Simulation summary

Calculations on a (100)-oriented monoclinic Sc3Zn7Ga2 surface (space group No. 12) (t_film = 4.2 Å) with DFT-LDA (remark: doubtful) yield a density of states within about 0.2 eV of the Fermi level of 0.696 states/eV per atom.

With GGA-PBEsol, we obtain for a (11-20)-oriented rhombohedral WRuNiSi3 surface (space group No. 160) (t_film = 7.8 Å) a density of states within about 0.2 eV of the Fermi level of 0.504 states/eV per atom.

Calculations on tetragonal NbCu2Zn3 (space group No. 123) with HSE06 hybrid DFT yield a density of states within about 0.2 eV of the Fermi level of 0.300 states/eV per atom.

Calculations on tetragonal LaRhAgGa2 (space group No. 129) with OFR2 yield a density of states within about 0.2 eV of the Fermi level of 0.535 states/eV per atom.